compound; case; method; result
gaseous Mo(NtBu)2Me2; name: bis(tert-butylimido)dimethylmolybdenum; ωB97X-D3(BJ); "centre-to-ligand Mo–N distance 1.719 angstrom; centre-to-ligand Mo–C distance 2.121 angstrom; θ(C–Mo–C) 117 degrees; θ(C–Mo–N) 107 degrees; θ(N–Mo–N) 114 degrees"
gaseous Mo(NEtMe)4; -; PBE0-D3(BJ); "d_Mo-N (central atom-ligand bond) 1.934 angstrom; IAO charge on the central Mo 1.11 e; Bader charge of the central Mo atom 1.90 e"
gaseous Mo(NtBu)2Br2; name: dibromobis(tert-butylimido)molybdenum; ωB97X-D3(BJ); "centre-to-ligand Mo–N distance 1.702 angstrom; centre-to-ligand Mo–Br distance 2.431 angstrom; θ(Br–Mo–Br) 120 degrees; θ(Br–Mo–N) 107 degrees; θ(N–Mo–N) 110 degrees"
gaseous Mo(NtBu)2Br⁻; singlet, anion of: bromobis(tert-butylimido)molybdenum; ωB97X-D3(BJ); "centre-to-ligand Mo–N distance 1.741 angstrom; r(Mo-Br) 2.525 angstrom; Br-Mo-N bond angle (min.) 123 degrees; largest bromine–molybdenum–nitrogen bond angle 124 degrees; θ(N–Mo–N) 113 degrees"